When a Co8Pt3(100) slab [C2/m, #12] (3.9 Å film) is calculated with DFT-r2SCAN, the work function Φ is 4.66 eV. We ran DFT-HSE06 on a neutral Ir-on-Zn antisite defect in Ir7Zn [Fm-3m, #225] (32-atom cell) (remark: doubtful) and found that its density of states within about 0.4 eV of the Fermi energy is 0.566 states/eV per atom. We ran DFT-HSE06 on a Sc3Pd2Zn3(10-10) slab [P-62m, #189] (11.9 Å film) and found that its density of states within about 0.2 eV of the Fermi energy is 0.643 states/eV per atom. When a Zr6NO2(001) slab [Pnnm, #58] (19.4 Å film) is calculated with DFT-HSE06, the calculated band gap E_g is 0.00 eV. When TaNb2Mo3Co15Pt3 [P1, #1] is calculated with DFT-r2SCAN (remark: doubtful), the alloy formation enthalpy from the P1 parent compounds TaMoCo5Pt and NbMoCo5Pt is -0.209 meV atom⁻¹. We ran r²SCAN+D3(BJ) on a 2D form of SbTeCl [P3m1, #156] (2 layers) and found that its cleavage energy is 0.38 J/m². We ran DFT-PBEsol on a neutral Cu-on-Ge antisite defect (site 3 of 3) in Ca2AuCu3Ge4 [P-4m2, #115] (30-atom cell) and found that its density of states within about 0.4 eV of the Fermi energy is 0.401 states/eV per atom. When MgCdZn3Te5 [Imm2, #44] is calculated with DFT-PBEsol (remark: without LO-TO splitting), the top zone-centre optical mode is 288 1/cm. When Te incorporated on the Cl sublattice in a sheet of ScOCl (1 in 8) is calculated with mTASK (remark: doubtful), the electron affinity χ is 4.91 eV. When a neutral As-on-In antisite defect (site 2 of 2) in InGaAsSb [P1, #1] (32-atom cell) is calculated with DFT-HSE06, the calculated widest gap in the density of states around E_F is 0.204 eV and the calculated electronic gap between occupied and empty levels is 0.204 eV. We ran DFT-PBEsol on VMo2 [C2/m] and found that its volume is 14.5 A^3/atom. When a NbNi8(100) slab [I4/mmm, #139] (7.5 Å film) is calculated with DFT-PBEsol, the density of states within about 0.2 eV of the Fermi energy is 1.512 states/eV per atom, the spin polarization around the Fermi energy is -54.28 % and the largest single-site spin moment (m_max) is 0.618 Bohr magnetons. When Hf2Ru [I4/mmm, #139] is calculated with DFT-PBEsol, the calculated band gap E_g is 0.00 eV. When a neutral Zr-on-Al antisite defect (site 2 of 2) in Hf12ZrAl3 [P4/mmm, #123] (32-atom cell, from the pure elements) is calculated with PET-MAD-S 1.6 (machine-learned potential), the E_form is 1.72 eV. When I incorporated on the S sublattice (site 4 of 5) in Hf2Sn2S5Se3 [P3m1, #156] (1 in 15) is calculated with mTASK, the calculated electronic gap between occupied and empty levels is 0.000 eV. When YRh2Zn2 [P4/mbm, #127] is calculated with DFT-r2SCAN, the formation energy per atom is -0.58 eV per atom.